Calculated properties

1. Pca2₁ HfO2 with Sc on 6.25% and Nb on 6.25% of the cation sites, no applied stress, one SQS realization with cell contents Hf28Sc2Nb2O64: r2SCAN+rVV10 volume per cation site 32.92 Å³, mean polar displacement of the anions from their fluorite sites 0.285 Å
2. polar o-Hf0.5Zr0.5O2 with 6.25% of the cations replaced by Ti, uniform cation-plane-crossing switching path through Pbcm (oxygen crosses), (111) film, ε_biax = +1%, one quasirandom Hf15Zr15Ti2O64 cell: r2SCAN+rVV10 volume per cation site (at the transition state) 33.01 Å³, computed band gap (at the transition state) 3.5 eV
3. charge-compensated Al-doped tetragonal Hf0.5Zr0.5O2 (P42/nmc) with Al on 6.25% of cation sites and vacancies on 1.56% of O sites, no applied stress, one SQS realization with cell contents Hf15Zr15Al2O63: r2SCAN+rVV10 volume per cation site 33.06 Å³
4. yttrium-doped wurtzite GaN (33.3% of cation sites), biaxially strained (+2%) (0001) film, single Ga32Y16N48 SQS, coherent polarization reversal through the layered hexagonal phase: r2SCAN+rVV10 volume per cation site (at the transition state) 25.81 Å³, c/a ratio (at the transition state) 1.432, computed band gap (at the transition state) 1.7 eV
5. Al-doped polar orthorhombic ZrO2 (Pca2₁) with Al on 6.25% of cation sites and charge-compensating vacancies on 1.56% of O sites, uniform cation-plane-crossing switching path through Pbcm (oxygen crosses), (001) film, ε_biax = +1%, one quasirandom Zr30Al2O63 cell: r2SCAN+rVV10 volume per cation site (at the transition state) 33.24 Å³, computed band gap (at the transition state) 3.8 eV
6. antipolar orthorhombic (Pbca) ZrO2 with Ti on 6.25% of the cation sites, clamped to the polar phase's (111) plane at -2% biaxial strain, in its own lowest orientation, one quasi-random Zr30Ti2O64 cell: r2SCAN+rVV10 volume per cation site 32.65 Å³, mean in-plane stress (positive if tensile) -7.0 GPa
7. Nd-doped layered hexagonal AlN (8.33% of cation sites, layers held flat), no applied stress, one SQS realization with cell contents Al44Nd4N48: r2SCAN+rVV10 volume per cation site 21.04 Å³, c/a ratio 1.282
8. wurtzite Zn0.67Mg0.33O with Al on 12.5% of the cation sites and compensating vacancies on 6.25% of the cation sites, stress-free, one quasi-random Zn23Mg16Al6O48 cell: r2SCAN+rVV10 volume per cation site 22.86 Å³, c/a ratio 1.577, mean internal parameter u 0.3899
9. La-doped polar orthorhombic Hf0.5Zr0.5O2 (Pca2₁) with La on 6.25% of cation sites and charge-compensating vacancies on 1.56% of O sites, (001) film, biaxial strain ε = -3%, one Hf15Zr15La2O63 quasirandom cell, lowest-lying unconstrained +P to −P path found, 32 f.u.: r2SCAN+rVV10 volume per cation site (at the transition state) 32.79 Å³, computed band gap (at the transition state) 4.2 eV
10. polar o-HfO2 with 6.25% of the cations replaced by Si, (111)-oriented film at +2% epitaxial strain, biaxial, one Hf30Si2O64 special quasirandom structure, uniform switching in which polar layers become spacers and vice versa: r2SCAN+rVV10 (remark: the polar phase is strongly distorted; another path to the same state is lower) volume per cation site (at the transition state) 34.55 Å³, computed band gap (at the transition state) 5.3 eV
11. Ba-doped polar orthorhombic HfO2 (Pca2₁) with Ba on 3.12% of cation sites and charge-compensating vacancies on 1.56% of O sites, uniform cation-plane-crossing switching path through Pbcm (oxygen crosses), (001) film, ε_biax = 0%, one quasirandom Hf31BaO63 cell: r2SCAN+rVV10 volume per cation site (at the transition state) 32.79 Å³, computed band gap (at the transition state) 4.1 eV
12. Gd-doped layered hexagonal Al0.75Sc0.25N (8.33% of cation sites, layers held flat), no applied stress, one SQS realization with cell contents Al32Sc12Gd4N48: r2SCAN+rVV10 volume per cation site 22.59 Å³, c/a ratio 1.262
13. Y-doped polar orthorhombic ZrO2 (Pca2₁) with Y on 6.25% of cation sites and charge-compensating vacancies on 1.56% of O sites, in-plane lattice fixed to the polar phase's (001) plane at +1% biaxial strain, most stable orientation of this phase, one Zr30Y2O63 special quasirandom structure: r2SCAN+rVV10 volume per cation site 34.54 Å³, mean in-plane stress (positive if tensile) 2.3 GPa
14. Lu-doped polar orthorhombic HfO2 (Pca2₁) with Lu on 6.25% of cation sites and charge-compensating vacancies on 1.56% of O sites, unstressed, one Hf30Lu2O63 SQS, uniform polarization inversion, SA-type oxygen displacement across the cation planes, Pbcm structure on the path: r2SCAN+rVV10 volume per cation site (at the transition state) 32.61 Å³, computed band gap (at the transition state) 3.6 eV
15. Al-doped ferroelectric HfO2 (Pca21, 12.5% cation substitution, 3.12% of O sites vacant for charge compensation) with dopants filling adjacent (001) cation planes one after another, uniform switching with interconversion of polar and spacer layers, Hf28Al4O62 supercell, no external stress: r2SCAN+rVV10 volume per cation site (at the transition state) 32.78 Å³, computed band gap (at the transition state) 4.5 eV
16. Mg-doped polar orthorhombic HfO2 (Pca2₁) with Mg on 3.12% of cation sites and charge-compensating vacancies on 1.56% of O sites, (111) thin film under -3% biaxial strain, one quasirandom Hf31MgO63 supercell: r2SCAN+rVV10 volume per cation site 32.01 Å³, mean polar displacement of the anions from their fluorite sites 0.290 Å, mean in-plane stress (positive if tensile) -13.0 GPa